Calculated properties

| formula | case | functional | remark | result |
|---|---|---|---|---|
| initially unpassivated, dimerized germanium (100) in the buckled p(2×2) structure, after adsorbing 1.6 fluorine atoms per nm² | removal of one surface atom as GeF2(g), 1.28 nm² cell | HSE06//r2SCAN+rVV10 | not checked against measurements; an upper bound | lowest removal energy found among the sites, with any ligands supplied by the surface 3.03 eV |
| amorphous multicomponent oxide with In, Ga and Zn cations in a mole ratio of 2:1:1 | In atom (with a share of the trapped electrons; neighbours O at 2.10, 2.18, 2.35 and 2.52 Å; nearest metal Ga at 2.77 Å; 2.86 Å from the defect) at interstitial H (charge -1; as a hydroxyl; nearest metals Ga at 2.4 Å, Zn at 2.6 Å, Ga at 2.6 Å, Ga at 2.6 Å and In at 2.9 Å) | HSE06 on r2SCAN geometries | such values missed their lab check, which had only other elements; a learned potential made the glass; the structure isn't a minimum in HSE06; metals trap two of the electrons, and in HSE06 such forms are almost never as stable as charge +1; includes a lasting rearrangement of the glass | quadrupole coupling constant C_Q of ¹¹⁵In -430 MHz; η_Q 0.38 |